First-principles data

formula & space group & case & theory & remark & result \\
\hline
HfTiN & No. 156 & S-for-N substitution (S_N), 1 out of 9 & AM05 & doubtful: it includes the strain energy of another functional's geometry & substitution energy E_sub 1.41 eV \\
HfTi₇N₈ & No. 12 & Zr-for-Ti substitution (Zr_Ti) (site 4 of 4), 1 out of 21 & DFT (r2SCAN) & - & substitution energy E_sub 0.41 eV \\
InAl₂C & No. 194 & Ga-for-In substitution (Ga_In), 1 out of 8 & PET-MAD-S 1.6 (machine-learned potential) & - & substitution energy E_sub -0.21 eV \\
In2Ga5GeP2As6 & Amm2 & far pair & DFT-PBEsol & - & theoretical ε(lowest unoccupied) − ε(highest occupied) 0.000 eV \\
InMnF₃(100) slab & No. 40 & 6.1 Å thick layer & r²SCAN+rVV10 & not the ground state & total magnetic moment per atom 1.00 μB/atom \\
SnPb6GeSe8 & Cm & - & rVV10 & - & volume per atom 31.5 Å^3/atom \\
tetragonal rutile vanadium dioxide & - & Se-for-O substitution (Se_O), 6.25% Se-doped & DFT (r2SCAN) & - & cell parameter a 4.860 Å; unit-cell parameter c 2.863 Å; ⟨dNN⟩ (dopant site, 3-fold coordination) 2.448 Å; ΔV/V (per-atom volumes) 13.93 % \\
Y₂Zn₂In & No. 127 & Lu-for-Y substitution (Lu_Y), 1 out of 12 & DFT (r2SCAN) & - & cell parameter a 7.194 Å; unit-cell parameter c 4.358 Å; ⟨dNN⟩ (dopant site, 15-fold coordination) 3.359 Å; ΔV/V (per-atom volumes) -0.560 % \\
AgP2VS6 & - & neutral S vacancy (site 1 of 3) in a sheet, 20-atom cell & DFT-PBEsol & not the ground state; doubtful: a label or description may not fit the structure that was computed & avg. 1NN radial relaxation around the defect (+ outward, − inward) -0.222 Å \\
SnZnGe₂O₆(001) slab & No. 15 & 10.6 Å thick layer & DFT-PBEsol & - & mean distance to the closest neighbouring atom 1.795 Å; slab thickness d between the centres of the outermost atoms 9.904 Å; shortest nearest-neighbor distance 1.717 Å \\
NiV₂F₁₂ & No. 2 & isolated sheet, 2 monolayers & LDA+U & - & VBM depth below vacuum 9.24 eV \\
Zr2NbIn & - & (110) film, about 12 Å thick & MS-B86bl & - & average DOS within approximately ±0.2 eV of the Fermi level 1.127 states/eV per atom \\